According to HSE06 on r²SCAN geometries, Ge (Fd-3m) with Mg on 1.56% of the Ge sites (6.8×10²⁰ cm⁻³) (periodic array of neutral dopants, at the undoped r2SCAN lattice, no spin-orbit coupling, conduction band edge taken at L) (remark: not checked against measurements) has a no. of itinerant holes per dopant atom of 2.